Calculated properties

Crystal  Symmetry  System  Functional  Remark  Result
a-InGaO (In:Ga = 1:2)  -  O atom (neighbours Ga at 1.80 Å (which has 4 O), In at 2.10 Å (5 O), In at 2.31 Å (6 O)), sample 8, generated by quenching, no defect introduced, smeared by 1 eV, energy axis anchored to the peak position measured for ZnO  r2SCAN with half a core hole  such values missed their lab check; a learned potential made the glass  E$_{onset}$ (O K-edge, σ = 0.25 Mb) 531.82 eV; O K-edge XAS centroid (528–548 eV) 538.64 eV; energy of the 1st of 3 peaks in the oxygen K-edge X-ray absorption spectrum 533.7 eV; O K-edge absorption peak energy (2nd of 3 peaks) 537.3 eV; E$_{peak}$ (O K-edge absorption, peak 3 of 3) 542.7 eV
gas-phase dissociative ionization e⁻ + PhCF3 → C7H5F2 (SMILES F[C](F)c1ccccc1) + F⁺ + 2 e⁻  -  parent molecule: trifluoromethylbenzene  CCSD(T)//ωB97X-D3(BJ)  -  thermochemical reaction threshold ΔE(0 K) 22.46 eV
gaseous WOCl4(py)⁺  -  doublet, cation of: tetrachlorooxo(pyridine)tungsten  ωB97X-D3(BJ)  -  interatomic distance d(W-O) 1.664 Å; smallest tungsten–chlorine internuclear separation (central atom to ligand) 2.227 Å; longest center-to-ligand W–Cl distance 2.591 Å; interatomic distance d(W-N) 2.232 Å; smallest angle subtended at tungsten by two bonded chlorine atoms 62 degrees; largest ∠Cl–W–Cl 152 degrees
(101) surface of α-cristobalite SiO$_2$ with 4.9 Q³ silanols/nm²  -  band of the bend of OH bonded to Si (mixed with the Si-O stretch of OH bonded to Si; the lower in wavenumber of 2 such; one mode per cell) at the reacting site before the step O-HfCl3* + iPrOH → O-HfCl2(OiPr)* + HCl (earlier: HfCl4 binds at O-H and loses Cl as HCl), 1.6 nm² surface cell  GGA-PBEsol  not checked against measurements  infrared intensity I$_⊥$ (per cell, field perpendicular to the surface plane) 85 km/mol
θ-CuAl$_2$ with Mo substituted on Cu sites at the (112)[1$\bar{1}$0] symmetric tilt grain boundary  -  Cu substitutional site, 1.5 Å off the boundary plane, 1 solute/0.83 nm²  r²SCAN  not checked against measurements  energy change on moving the solute from a substitutional site in bulk CuAl$_2$ to the segregation site -0.92 eV
AlN  -  Ca substituting for Al adjacent to Ca substituting for Al, charge 0, spin 1, about C1 symmetry, nucleus: Al with 4 N at 1.86 to 1.90 Å, 3.81 Å from the atom with the most spin  r2SCAN on HSE06 geometries  the isotropic part lacks core polarization  isotropic ²⁷Al HFCC -12.5 MHz; ²⁷Al dipolar hyperfine coupling b (A$_∥$ = a$_{iso}$ + 2b) 0.24 MHz
InP  -  P vacancy adjacent to S substituting for P, charge +1, spin 1/2, about C1 symmetry, nucleus: P with 4 In at 2.55 to 2.57 Å, 2.57 Å from the atom with the most spin  r2SCAN on HSE06 geometries  this charge is never the stable one  Voronoi atomic spin population ρ 0.061 electrons
bixbyite In$_2$O$_3$  Ia$\bar{3}$  F in an interstitial position adjacent to Hf substituting for In, charge +1, spin 1/2, on the In site with 6 O at a mean 2.19 Å, about C1 symmetry, nucleus: Hf with 1 F at 2.07 Å and 6 O at 2.07 to 2.17 Å, part of the defect, 2.12 Å from the atom with the most spin  r2SCAN on HSE06 geometries  a lower, rearranged state exists  Voronoi atomic spin population ρ -0.011 electrons
saddle point for H migration into the Al/Ru-terminated (110) surface of RuAl  -  adsorbed hydrogen at 10.5 atoms per nm² (8 per cell), only the most loosely bound atom going subsurface, between its most favorable sites on the surface and at most 2.15 Å below it  rev-vdW-DF2  -  maximum host-atom displacement induced by all H atoms in the cell 0.24 Å; total strain energy of the substrate in the simulation cell, arising from all its H atoms 0.50 eV
TS2 structure for aqueous-phase Si–O scission of Si(OSiH$_3$)$_3$-OSiH$_3$ (a molecular model of SiO$_2$) by the H$_2$F$_3$⁻ anion  -  3 further explicit waters, etchant at 1 mol/L, associative path; at this point: H transfer  ωB97M-V/SMD//B3LYP-D4  -  Wiberg bond index of the Si–O bond to the leaving group 0.42; IAO charge on the central Si atom 1.90 e; leaving O atom charge (IAO) -0.89 e
β-Si$_3$N$_4$(0001) with 6.0 NH and 6.0 Si-H per nm²  -  etch step (*N)2(*NH)SiH + H2O(g) → (*N)(*NH)SiH(OH) + *NH (H2O breaking the Si-N back bond (to *N)), cell area 1.50 nm²  rev-vdW-DF2//r2SCAN+rVV10  r2SCAN+rVV10 missed its lab check on barriers  forward barrier from the adsorbed state 1.36 eV; E$_{TS}$ (relative to separated reactants) 0.99 eV; reverse activation barrier 0.31 eV; effective barrier (largest energy rise from an earlier to a later state along the pathway) 1.36 eV
IrSi  Pnma  Pt diffusion by exchange with a vacancy, at an Ir lattice site with a paired Ir vacancy, cell axes ordered b < a < c  optB86b-vdW on r2SCAN geometries  not checked against measurements  vacancy–solute binding energy, positive for attraction 0.02 eV
transfer of the cyclic CCHCHCHCH ligand from adsorbed Pt(cyclo[CCHCHCHCH])(CH$_3$)$_3$ to the Pt(111) surface, giving Pt(CH$_3$)$_3$* and cyclo[CCHCHCHCH]*  -  -  r2SCAN+rVV10//rev-vdW-DF2  the same calculation in rev-vdW-DF2 missed its lab check; an adsorbate's ring lies on the surface, and has nearly left its metal; a pose with a barely broken bond is lower; the saddle has no imaginary mode on a rigid slab  forward activation barrier from the adsorbed reactant 0.39 eV
amorphous InGaZnO4 (cooled at 270 K/ps)  -  O atom (neighbours Zn at 2.07 Å (which has 4 O), In at 2.12 Å (6 O), In at 2.15 Å (6 O), In at 2.17 Å (5 O)), defect-free, quenched sample 5, 1 eV broadening, energy scale calibrated to ZnO's measured peak  r2SCAN with a full core hole  not checked against measurements; a learned potential made the glass  O K-edge σ$_{abs}$ at peak 1 of 3 1.05 Mb; oxygen K-edge photoabsorption cross section at peak 2 of 3 0.64 Mb; O K-edge NEXAFS cross section at the 3rd of 3 maxima 0.80 Mb
a-InGaZnO (In:Ga:Zn = 5:1:3)  -  Zn atom (bonded to 4 O; 3.82 Å from the defect) at an O vacancy (charge +2; the missing O was bonded to 3 In and 1 Zn; nearest metals Zn at 2.2 Å, In at 2.4 Å, In at 2.5 Å, In at 2.6 Å and In at 3.0 Å)  r²SCAN  such values missed their lab check; a learned potential made the glass  ⁶⁷Zn quadrupole coupling constant (C_Q) -20.0 MHz; asymmetry parameter η of the electric field gradient tensor 0.47
a-InGaZnO (In:Ga:Zn = 2:3:1)  -  H atom (neighbours Ga at 1.55 Å (which has 3 O), In at 2.03 Å (5 O); nearest O at 2.52 and 2.58 Å; H at 2.03 Å) at an O vacancy holding two H (charge 0; as two H on metals; the missing O was bonded to 1 In, 2 Ga and 1 Zn; nearest metals Ga at 2.0 Å, Ga at 2.2 Å, In at 2.3 Å, Zn at 2.8 Å and Ga at 3.4 Å)  HSE06 on r2SCAN geometries  such values missed their lab check, which had only other elements; a learned potential made the glass  electric quadrupole coupling constant C_Q of the ²H nucleus 0.090 MHz; asymmetry parameter η of the electric field gradient tensor 0.19